Calculated properties

Compound & Symmetry & System & Theory & Remark & Result \\
\hline
CdHgSTe & Pmm2 & biaxially strained by +1% in the (001) plane & PET-MAD-S 1.6 (machine-learned potential) & - & strain energy 0.742 meV atom⁻¹; average in-plane stress (tensile positive) 0.378 GPa \\
low quartz (SiO2) & - & biaxially strained by -1% in the (0001) plane & PET-OMAD-S+D3(BJ) (machine-learned potential) & - & strain energy 0.634 meV atom⁻¹; average in-plane stress (tensile positive) -0.841 GPa \\
SiGe3 & P-6m2 & uniaxial [1-100] strain of +2% & GFN1-xTB (tight binding) & - & strain energy 2.793 meV atom⁻¹; tension-positive uniaxial stress 1.878 GPa \\
Ti2W5 & Fmmm & +1.5% uniaxial strain along [001], other dimensions held & EAM (force field) & - & strain energy 4.163 meV atom⁻¹; tension-positive uniaxial stress 5.357 GPa \\
TaTi3Si3Ge & Pmm2 & biaxially strained by -2.4% in the (001) plane & MACE-MPA-0 (machine-learned potential) & - & strain energy 8.699 meV atom⁻¹; average in-plane stress (tensile positive) -4.094 GPa \\
NaNbS2 & P63/mmc & biaxially strained by -2.25% in the (0001) plane & DFT-PBE & - & strain energy 11.96 meV atom⁻¹; average in-plane stress (tensile positive) -4.651 GPa \\
zeta′-Au5Sn & - & biaxially strained by -1.5% in the (0001) plane & DFT-PBEsol & doubtful: the k-mesh, or the interpolation on it, may be too coarse & strain energy 5.477 meV atom⁻¹; average in-plane stress (tensile positive) -3.402 GPa \\
In3AlO6 & R3 & biaxially strained by -2.4% in the (0001) plane & MACE-MPA-0 (machine-learned potential) & - & strain energy 15.54 meV atom⁻¹; average in-plane stress (tensile positive) -8.928 GPa \\
FeNi3B3 & Cc & biaxially strained by -0.8% in the (001) plane & SevenNet-l3i5 (machine-learned potential) & - & strain energy 1.433 meV atom⁻¹; average in-plane stress (tensile positive) -3.377 GPa \\
Ag7In5 & Imm2 & +2.4% [100] uniaxial strain, lateral dimensions fixed & DFT-PBEsol & doubtful & strain energy 3.332 meV atom⁻¹ \\
Sn2Sb2Se5 & Cm & biaxially strained by +1.6% in the (001) plane & DFT-PBEsol & doubtful & strain energy 4.153 meV atom⁻¹ \\
YScAl2N4 & Pmm2 & uniaxial [100] strain of -1.5% & PET-OMAD-S (machine-learned potential) & - & strain energy 3.371 meV atom⁻¹; tension-positive uniaxial stress -6.544 GPa \\